tetragonal (P42/nmc) ZrO2 with Sn on 6.25% of the cation sites, clamped to the polar phase's (001) plane at 0% biaxial strain, in its own lowest orientation, one quasi-random Zr30Sn2O64 cell; r2SCAN meta-GGA (remark: the same calculation in r2SCAN+rVV10 missed its lab check); total energy relative to the ferroelectric orthorhombic (Pca2_1) film 29.9 meV per formula unit